According to r2SCAN ΔSCF on r2SCAN+rVV10 geometries, a C atom (in CH3In; bonded to 3 H and In) of reacted InMe3 (split into CH3In (on Ni and Si) and 2 × CH3 (on Si)) on clean (010)-oriented NiSi surface (Pnma convention, b shorter than a and c) (surface concentration Γ = 0.89 nm⁻²) (remark: its lab check passed, but had no case like this; the thin slab distorts; the surface is metastable, as it has a lower form; other products may be lower) has a core-level C 1s binding energy (from the Fermi level, calibrated to one measured line) of 283.61 eV.